Formula; Space group; Case; lab value; Theory; Remark; Result
W2Ir3Co3; P-6m2; substitutional Rh on the Ir site, doped with 16.7% rhodium; -; PBEsol; -; "lattice parameter a 5.339 Å; unit-cell edge length c 4.181 Å; average nearest-neighbor distance at the 12-coordinate dopant site 2.636 Å; volumetric strain based on volume per atom -0.369 %"
MgSc2SnN4; Pmm2; -; -; r²SCAN; -; "lattice parameter a 3.640 Å; b-axis length 4.524 Å; unit-cell edge length c 6.457 Å"
WNi4; I4/m; -; a = 5.74, c = 3.56 Å (D1a); r²SCAN; -; "lattice parameter a 5.683 Å; unit-cell edge length c 3.515 Å; mass density 12.24 g/cm^3; mean nearest-neighbor separation 2.509 Å; minimum interatomic distance 2.507 Å"
Mg3Y3CuZnAl; P-6; -; -; r²SCAN; -; "lattice parameter a 7.610 Å; unit-cell edge length c 4.047 Å"
ZnReF6; R-3; substitutional Ag on the Zn site, substitution level 1/4; -; r²SCAN; -; "lattice parameter a 5.071 Å; unit-cell edge length c 14.30 Å; average nearest-neighbor distance at the 6-coordinate dopant site 2.297 Å; volumetric strain based on volume per atom 2.380 %"
Mg2PdZn5; I4/mmm; substitutional Cu on the Mg site, substitution level 1/8; -; r²SCAN; doubtful: the k-mesh, or the interpolation on it, may be too coarse; "lattice parameter a 5.595 Å; unit-cell edge length c 7.637 Å"
In6AlPSb6; P1; Pb substituting for In (site 3 of 3), 1 in 12; -; PBEsol; -; "lattice parameter a 6.404 Å; b-axis length 7.829 Å; unit-cell edge length c 10.13 Å; average nearest-neighbor distance at the 4-coordinate dopant site 2.946 Å; volumetric strain based on volume per atom 1.357 %"
Ag2PbSnCl6; R3; substitutional Zn on the Ag site (site 2 of 2), doped with 12.5% zinc; -; PBEsol; -; "lattice parameter a 7.049 Å; unit-cell edge length c 18.61 Å; average nearest-neighbor distance at the 6-coordinate dopant site 2.573 Å; volumetric strain based on volume per atom 0.034 %"
Ag3Au5Sn; Imm2; -; -; r²SCAN; doubtful: the k-mesh, or the interpolation on it, may be too coarse; "lattice parameter a 4.018 Å; b-axis length 9.023 Å; unit-cell edge length c 8.970 Å"
ordered ZnS0.25Se0.5Te0.25; Cm; -; -; r²SCAN; -; "lattice parameter a 13.38 Å; b-axis length 4.043 Å; unit-cell edge length c 6.988 Å"
In4AlPAs4; I-4m2; Ge substituting for As (next to 2 Al and 2 In), 1 in 12; -; r²SCAN; -; "lattice parameter a 4.219 Å; unit-cell edge length c 30.09 Å; average nearest-neighbor distance at the 4-coordinate dopant site 2.547 Å; volumetric strain based on volume per atom 0.279 %"
Fe5Co4Ni; P4/m; -; -; r²SCAN; -; "lattice parameter a 6.319 Å; unit-cell edge length c 2.870 Å; mass density 8.312 g/cm^3; mean nearest-neighbor separation 2.455 Å; minimum interatomic distance 2.451 Å"
B1 cadmium sulfide; -; substitutional As on the Cd site, substitution level 1/27; -; r²SCAN; -; "lattice parameter a 5.467 Å; average nearest-neighbor distance at the 6-coordinate dopant site 2.671 Å; volumetric strain based on volume per atom 0.718 %"
W2Ir3Zn; P4/mmm; substitutional Cd on the Zn site, substitution level 1/4; -; r²SCAN; -; "lattice parameter a 2.801 Å; unit-cell edge length c 11.28 Å; average nearest-neighbor distance at the 12-coordinate dopant site 2.769 Å; volumetric strain based on volume per atom 1.892 %"
PdAu2In; P4/mmm; Pt substituting for Au, 1 in 16; -; r²SCAN; -; "lattice parameter a 4.064 Å; unit-cell edge length c 4.206 Å; average nearest-neighbor distance at the 12-coordinate dopant site 2.886 Å; volumetric strain based on volume per atom -0.523 %"
LiZnPO4; I-4; Ge substituting for P, 1 in 5; -; r²SCAN; -; "lattice parameter a 4.710 Å; unit-cell edge length c 7.601 Å; average nearest-neighbor distance at the 4-coordinate dopant site 1.752 Å; volumetric strain based on volume per atom 2.381 %"
lanthanum stannate; Fd-3m; substitutional Ti on the La site, substitution level 1/8; -; r²SCAN; -; "lattice parameter a 10.67 Å; average nearest-neighbor distance at the 8-coordinate dopant site 2.510 Å; volumetric strain based on volume per atom -1.560 %"
Sr2UCu2S5; C2/m; -; -; PBEsol; -; "lattice parameter a 12.88 Å; b-axis length 3.903 Å; unit-cell edge length c 9.166 Å; mass density 5.636 g/cm^3; mean nearest-neighbor separation 2.454 Å; ∠(a, c) of the conventional cell 116.4 deg"
PdCu2Au4; P4/mmm; -; -; r²SCAN; -; "lattice parameter a 3.988 Å; unit-cell edge length c 7.222 Å; mass density 14.77 g/cm^3; mean nearest-neighbor separation 2.650 Å; mean Au–neighbor distance (8 nearest neighbors) 2.748 Å; mean Cu–neighbor distance (8 nearest neighbors) 2.692 Å"
hexagonal gallium telluride; P6_3/mmc; substitutional Ta on the Te site, substitution level 1/16; -; r²SCAN+D3(BJ); -; "lattice parameter a 4.054 Å; unit-cell edge length c 16.05 Å; average nearest-neighbor distance at the 3-coordinate dopant site 2.666 Å; volumetric strain based on volume per atom -6.286 %"
LaCoGe2; Cmcm; -; -; r²SCAN; -; "lattice parameter a 4.322 Å; b-axis length 16.77 Å; unit-cell edge length c 4.238 Å; mass density 7.418 g/cm^3; mean nearest-neighbor separation 2.543 Å; minimum interatomic distance 2.301 Å"
V3Ru5; Pbam; -; -; r²SCAN; -; "lattice parameter a 5.206 Å; b-axis length 10.06 Å; unit-cell edge length c 4.110 Å"
ordered Cd0.5Zn0.5S0.75Se0.25; Amm2; substitutional Hg on the Zn site, substitution level 1/8; -; r²SCAN; -; "lattice parameter a 4.020 Å; b-axis length 8.092 Å; unit-cell edge length c 11.57 Å; average nearest-neighbor distance at the 4-coordinate dopant site 2.581 Å; volumetric strain based on volume per atom 1.728 %"
MgY2HfO6; P2_1/c; -; -; HSE06; -; "lattice parameter a 5.390 Å; b-axis length 5.657 Å; unit-cell edge length c 9.502 Å; mass density 6.542 g/cm^3; mean nearest-neighbor separation 2.101 Å; ∠(a, c) of the conventional cell 123.4 deg"